Crystal, Symmetry, Case, Method, Remark, Result
Ti2FeRu2Rh3B2, Pbam, -, DFT (r2SCAN), -, density 9.11 g/cm³; energy above competing phases 20 meV/atom; cohesive energy 6.16 eV/atom; states at Fermi level 0.29 per eV per atom
CdZnTeSe, R3m, -, r2SCAN+rVV10, -, bulk modulus 53 GPa
LaYAu3, P4/nmm, -, DFT (r2SCAN), -, formation energy -0.9 eV per atom
4H-silicon carbide, P63mc, Al(Si) defect, "the study of a defect (r2SCAN, against HSE06's band edges, with one trapped carrier's self-interaction removed)", -, "defect's formation energy in mid-gap, under the growth that favours it 0.56 eV; defect's formation energy in mid-gap on its cheapest site, under the growth that favours it 0.56 eV"
Cs16SeF15, Fm-3m, -, DFT (r2SCAN), the magnetic order is undecided, largest atomic moment 0.75 μB; magnetisation 0.01 T
Ba2MgN2, I4/mmm, -, DFT (r2SCAN), -, magnetic moment 0.0 μB per atom
La17Sn6WO36, P1, -, hybrid DFT (HSE06), -, calculated least direct gap 1.90 eV
LaIr4In6, I-42m, -, DFT (r2SCAN), -, density 10.99 g/cm³; energy above competing phases 30 meV/atom; cohesive energy 4.64 eV/atom; states at Fermi level 0.58 per eV per atom
monoclinic Nb6C5, -, -, r2SCAN+rVV10, -, shear modulus 172 GPa; Young's modulus 421 GPa
Ti6Sn2N, P-3m1, (10-10) slab, DFT (r2SCAN), -, surface energy 1.5 J/m²
Al2S3, Cc, -, DD-r2SCANH, -, excess of the least direct gap over the band gap by DD-r2SCANH 0.00 eV
Tb2Zn2Ga3, Cmcm, (010) surface, DFT (r2SCAN), -, surface energy 1.4 J/m²
Mg4V2O9, P-3c1, -, r2SCAN+U, -, energy of a vacancy of O in a face 3.57 eV
Ca6BiO8, Fm-3m, -, DFT (r2SCAN), -, bulk modulus 100 GPa
pyrite-type MgSe2, -, -, an optimally tuned hybrid with spin-orbit coupling, -, calculated band gap 3.1 eV
GaAlSb2, P-4m2, -, r2SCAN+rVV10, -, magnetic moment 0.0 μB per atom
Y2AuGe, Amm2, -, DFT (r2SCAN), -, density 7.82 g/cm³; energy above competing phases -10 meV/atom; cohesive energy 4.88 eV/atom; states at Fermi level 0.31 per eV per atom
Rb3NaW2O8, P-3m1, -, DFT (r2SCAN), -, magnetic moment 0.0 μB per atom
orthorhombic Naples yellow, Ima2, -, QSGW with the vertex, -, band gap by QSGW with the vertex 4.22 eV; least direct gap by QSGW with the vertex 4.55 eV
FeNbTe3, P21/m, -, r2SCAN+rVV10, -, density 6.59 g/cm³; energy above competing phases 6 meV/atom; cohesive energy 4.20 eV/atom; states at Fermi level 0.19 per eV per atom
Zr5Ga3, I4/mcm, (211) slab, DFT (r2SCAN), -, surface energy 1.9 J/m²
Sc24In7AsS48, R3, -, r2SCANh, -, volume 21 Å³ per atom
Zr2AlN, P63/mmc, V(N)^0 defect, DFT (r2SCAN), -, change of the net moment by a vacancy 0.00 μB
MgGa2GeN4, Pmn21, (110) surface, r2SCAN+rVV10, -, semilocal ionisation energy 5.52 eV; semilocal electron affinity 2.71 eV